Computed values

SnBr₂ (tin(II) bromide) in P6₃/m, (0001) surface plane, d_slab = 8.8 Å / r2SCAN / electron affinity 3.28 eV
KHS (potassium hydrogen sulfide) in Cmcm, (100) surface plane, d_slab = 4.6 Å / r2SCAN / surface energy 0.20 J/m²
HgPH₃ in P2₁/m, two-dimensional (2D) nanosheet, 2-layer / HISS+SOC / calculated smallest direct gap 3.097 eV
MgHg₄STe₄ in Imm2, (010) surface plane, d_slab = 9.1 Å / mBEEF (remark: doubtful: it includes the strain energy of another functional's geometry) / surface energy 0.14 J/m²
PdPt₂NiGe₂ in P3m1, (112̄0) surface plane, d_slab = 4.0 Å / PBEsol+DMFT / largest lasting moment of a d shell in the paramagnet 0.239 μB / largest instantaneous moment of a d shell 1.009 μB / mass enhancement of the quasiparticles 1.304
Mg₂In₇ in P3̄1m, (0001) surface plane, d_slab = 14.6 Å / r²SCAN+SOC / surface energy 0.53 J/m²
Mg₂Rh in I4/mmm / v2-sregTM / density of states within about 0.2 eV of the Fermi level 0.325 states/eV per atom / mean Fermi velocity 7.328 10⁵ m/s
RbCdGeAs2 in P-1, (110) surface, 12.5 Å film / PBEsol / calculated smallest direct gap 0.905 eV
InN (indium nitride) in P4₂/mnm / r2SCAN / bulk modulus 130 GPa [experiment: InN (wurtzite, P63mc): bulk modulus = 140 GPa (X-ray)]
Na₂AgI₂Cl in Immm / N12 / volume 28.7 Å³ per atom
LaAg₃Al in I4mm, (100) surface plane, d_slab = 4.3 Å / PBEsol / surface energy 1.07 J/m²
ordered Ge₀.₁₂₅Si₀.₈₇₅ in P2/c, neutral V_Si (site 4 of 4), supercell size: 32 atoms, chemical potential limit: Si-rich / HSE06 (remark: doubtful: it includes the strain energy of another functional's geometry) / defect formation energy 4.29 eV
Mg₂CdTe₃ in Cc, (010) surface plane, d_slab = 13.7 Å / r2SCAN / surface energy 0.33 J/m²
TiPd₂ in I4/mmm, (001) surface plane, d_slab = 17.2 Å / HSE06 / work function 4.61 eV
AgAu₂VSe₄ in P4̄2m / HSE06 / energy of formation -0.37 eV per atom
NbSeBr₃ in P2/c, neutral Nbᵢ, supercell size: 40 atoms / HSE06+SOC / net spin moment of the cell 0.995 μB / largest spin moment on one atom 1.190 μB / largest orbital moment on one atom, in size 0.050 μB
Nb₆MnAl in Pm3̄, neutral Al_Nb, supercell size: 32 atoms / PBEsol / density of states within about 0.4 eV of the Fermi level 0.831 states/eV per atom / spin polarisation near the Fermi level -1.62 % / net spin moment of the cell 0.208 μB
β-tellurium monoiodide, two-dimensional (2D) nanosheet, number of layers: 1 / HISS / ionization potential 6.70 eV
Sr₂SbSnP in P2₁/m, (010) surface plane, d_slab = 4.4 Å / r²SCAN+SOC / ionization potential 4.03 eV
BaAu₂InSn in P4/nmm, (110) surface plane, d_slab = 4.9 Å / WC (remark: doubtful: it includes the strain energy of another functional's geometry) / surface energy 0.80 J/m²
PdZrWSe6 in Cm, sheet, 1 layer / rVV10 / energy of formation -0.47 eV per atom
Sr2AuIn3 in Cm, (010) surface, 7.3 Å film / HSE12 / calculated band gap 0.00 eV
SrCa2O3 in P-3m1, In substituting for Ca, 1 in 8 / LDA (VWN) (remark: doubtful) / net spin moment of the cell 0.104 μB / largest spin moment on one atom 0.031 μB
Ni₉Zn₂Sb in P4/mmm / r2SCAN / lattice constant a 3.613 Å / lattice constant c 10.61 Å